Task: estimate the DFT (r2SCAN) result for SrMg5Sn2(103) surface in No. 71.
Answer: surface energy per unit area 0.61 J m⁻²

Q: What does DFT (r2SCAN) give for SrCa2O3(130) surface in No. 71?
A: The surface energy per unit area is 0.70 J m⁻².

Q: What does r2SCAN+rVV10 give for zincblende GaAs(311) surface?
A: The surface energy per unit area is 1.04 J m⁻².
In experiments on GaAs (F-43m), the surface energy is 0.87 J/m² ((110) face, fracture energy, fracture experiments).

Task: estimate the DFT (r2SCAN) result for PrNi2Ge2(001) surface in No. 139 (non-spin-polarized).
Answer: surface energy per unit area 1.40 J m⁻²

Task: estimate the DFT (r2SCAN) result for Nb5Al2C3(01-12) surface in No. 166.
Answer: surface energy per unit area 2.14 J m⁻²

Q: What does DFT (r2SCAN) give for FeSbTe(11-1) surface in No. 14?
A: The surface energy per unit area is 0.73 J m⁻².

Q: What does DFT (r2SCAN) give for Ti3V2Ge3(11-22) surface in No. 193?
A: The surface energy per unit area is 2.04 J m⁻².

Task: estimate the r2SCAN+rVV10 result for Zr5CuBi3(0001) surface in No. 193.
Answer: surface energy per unit area 1.53 J m⁻²

Task: estimate the DFT (r2SCAN) result for CaMg5Zn2(103) surface in No. 71.
Answer: surface energy per unit area 0.75 J m⁻²

Task: estimate the DFT (r2SCAN) result for the (113) surface of MnFeGa in Pnma.
Answer: surface energy per unit area 1.81 J m⁻²

Q: What does DFT (r2SCAN) give for Fe2MnGe(110) surface in No. 225?
A: The surface energy per unit area is 1.73 J m⁻².

Task: estimate the DFT (r2SCAN) result for LaCuOSe(001) surface in No. 129.
Answer: surface energy per unit area 0.73 J m⁻²

Task: estimate the DFT (r2SCAN) result for ZrNi2Al5(001) surface in No. 139 (non-spin-polarized).
Answer: surface energy per unit area 2.00 J m⁻²

Q: What does DFT (r2SCAN) give for VPd2(013) surface in No. 71?
A: The surface energy per unit area is 1.83 J m⁻².

Q: What does DFT (r2SCAN) give for Zr6Cu16Al7(210) surface in No. 225?
A: The surface energy per unit area is 2.10 J m⁻².

Q: What does r2SCAN+rVV10 give for Cu2SnTe3(100) surface in No. 44?
A: The surface energy per unit area is 0.49 J m⁻².